Calculated properties

crystal & case & theory & remark & result \\
\hline
α-Al$_{2}$O$_{3}$(0001) after fluorination, with 15.3 F atoms/nm² in bridge sites & surface Al atom (bonded to 3 F and 3 O; 0.8 Å below the surface's top heavy atom; one of 14 alike) & HSE06 ΔSCF on r2SCAN+rVV10 geometries & its lab check passed, but had no case like this & core-level Al 2p3/2 binding-energy shift (relative to the substrate's own line) 0.39 eV \\
clean (10$\bar{1}$0)-oriented AlN surface & surface Al atom (bonded to 3 N, and to P of the adsorbate; level with the adsorbate-free surface's top heavy atom) beside intact adsorbed PH3, coverage 1.08 × 10¹⁴ cm⁻² & HSE06 ΔSCF on r2SCAN+rVV10 geometries & its lab check passed, but had no case like this & core-level Al 2p3/2 binding-energy shift (relative to the substrate's own line) 0.45 eV \\
clean (110)-oriented RuAl surface & surface Al atom (bonded to 6 Ru and 4 Al, and to Br of the adsorbate; 0.1 Å below the adsorbate-free surface's top heavy atom; one of 2 alike) beside reacted SiBr4 (split into BrSi (on Ru), 2 × Br (on Al and Ru) and Br (on Ru)), coverage 1.00 × 10¹⁴ cm⁻² & PBEsol ΔSCF on r2SCAN+rVV10 geometries & its lab check passed, but had no case like this; other products may be lower & core-level Al 2p3/2 binding-energy shift (relative to the substrate's own line) 0.68 eV \\
α-cristobalite SiO$_{2}$(101) slab with single (Q3) silanols at a coverage of 4.9 nm⁻² & Al atom (in C2H6Al; bonded to 2 C, and to 2 O of the surface) of the adsorbed product of the step O-SiMe3* + AlMe3 → O-AlMe2* + SiMe4 (earlier: SiMe3(NMe2) binds at O-H and loses NMe2 as HNMe2), coverage 0.61 × 10¹⁴ cm⁻² & r2SCAN ΔSCF on r2SCAN+rVV10 geometries & not checked against measurements; the product may have lower forms & core-level Al 2p3/2 binding-energy shift (relative to Al bonded to 3 C in gaseous AlMe3) -0.26 eV; initial-state part of the Al 2p3/2 shift (relative to Al bonded to 3 C in gaseous AlMe3) 0.44 eV; final-state (screening) part of the Al 2p3/2 shift (relative to Al bonded to 3 C in gaseous AlMe3) -0.70 eV \\
amorphous HfO2 with 6.7 OH per nm² & Al atom (bonded to 2 C and Cl, and to O of the surface) of intact adsorbed AlMe2Cl, coverage 0.84 per nm² & r2SCAN ΔSCF on r2SCAN+rVV10 geometries & not checked against measurements; one small patch, and a learned potential made the glass & core-level Al 2p3/2 binding-energy shift (relative to Al bonded to 2 C and Cl in gaseous AlMe2Cl) -2.98 eV; initial-state part of the Al 2p3/2 shift (relative to Al bonded to 2 C and Cl in gaseous AlMe2Cl) -1.82 eV; final-state (screening) part of the Al 2p3/2 shift (relative to Al bonded to 2 C and Cl in gaseous AlMe2Cl) -1.16 eV \\
clean (110)-oriented NiAl surface & surface Al atom (bonded to 6 Ni and 4 Al, and to I of the adsorbate; 0.1 Å above the adsorbate-free surface's top heavy atom; one of 2 alike) beside intact adsorbed TiI4, coverage 1.08 × 10¹⁴ cm⁻² & PBEsol ΔSCF on r2SCAN+rVV10 geometries & its lab check passed, but had no case like this; at best metastable, as a reacted form is lower & core-level Al 2p3/2 binding-energy shift (relative to the substrate's own line) 0.29 eV \\
amorphous InGaZnO$_{4}$ with 6.9 OH groups/nm² & Al atom (bonded to 3 C, and to O of the surface) of intact adsorbed AlMe3, coverage 0.86 × 10¹⁴ cm⁻² & PBEsol ΔSCF on r2SCAN+rVV10 geometries & not checked against measurements; one small patch, and a learned potential made the glass; the surface is metastable, as it has a lower form; at best metastable, as a reacted form is lower & core-level Al 2p3/2 binding-energy shift (relative to Al bonded to 3 C in gaseous AlMe3) -2.42 eV \\